crystal & space group & case & functional & result \\
\hline
Zr5N6 & C2/m & (10-1) surface & r2SCAN & γ_surf 1.32 J/m² \\
Mg3Ge2Se2 & R-3m & (01-15) surface & r²SCAN+rVV10 & work function Φ 3.20 eV \\
Ca3Ag6As4S12 & R3 & - & r2SCAN & net magnetic moment μ 0.00 μB per atom \\
Zr4V2W3Re3 & R-3m & - & r2SCAN & net magnetic moment μ 0.00 μB per atom \\
W2PaBaN6 & No. 123 & - & r2SCAN & volume per atom 15.3 Å3/atom \\
Y3Ni8Ge8 & I4/mmm & - & r2SCAN & volume per atom 15.1 Å3/atom \\
ZrSeS & No. 162 & - & r²SCAN+rVV10 & net magnetic moment μ 0.00 μB per atom \\
Nb2SnSeS4 & No. 14 & - & r²SCAN+rVV10 & volume per atom 21.6 Å3/atom \\